First-principles data

PBE run on YRe2SiC (Cmcm, orthorhombic) finished: average volume per atom = 15.7 Å^3/atom